Simulation summary

PET-OMat-S (machine-learned potential) run on LaLiBi2 (P4/nmm) finished: minimum optical phonon frequency ω_min at the Γ point (imaginary modes negative) = 45.74 1/cm
DFT (PBEsol) run on LiYPdSi (F-43m) finished: directional harmonic mean hole mass ⟨1/mh*⟩⁻¹ = 0.279 m₀, arithmetic mean of the Voigt and Reuss shear moduli = 44.14 GPa, isotropic Young's modulus in the Voigt–Reuss–Hill (VRH) scheme = 116.0 GPa, single-crystal elastic constant C11 = 149.4 GPa, single-crystal elastic constant C12 = 81.22 GPa